DFT results

amorphous HfO2 with 6.7 OH per nm², surface Hf atom (bonded to 7 O, and to O of the adsorbate; 2.5 Å below the adsorbate-free surface's top heavy atom) beside intact adsorbed Si(OEt)4, coverage 0.84 per nm² by r²SCAN+rVV10 (remark: one small patch, and a learned potential made the glass; a bond of the surface opens) => shortest bond length Hf-O 2.02 Å, longest bond length Hf-O 2.58 Å, bond length Hf-O (to the adsorbate) 2.33 Å